Simulation summary

## aminated m-HfO₂(001) (3.8 μ-NH₂ and 3.8 μ-OH per nm²), reaction O-H* + MoO2Cl2 → O-MoO2Cl* + HCl at a full inhibitor layer of aniline (bound by aniline + NH2* → C6H6N* + NH3; 3.8 per nm²), less one molecule per cell,, lateral cell area 1.06 nm², under 10 Pa of gas
transition-state theory on ωB97M-V//r2SCAN+rVV10 results
remark: not checked against measurements; from a constrained structure, not a true saddle; the slab has a lower form; the true top may be higher; with estimated vibrations
log10 of the site-normalized net reaction rate in s⁻¹ at 250 °C, with competing channels neglected: -1.6
log10 of the site-normalized net reaction rate in s⁻¹ at 400 °C, with competing channels neglected: 0.3
log10 of the site-normalized net reaction rate in s⁻¹ at 550 °C, with competing channels neglected: 0.1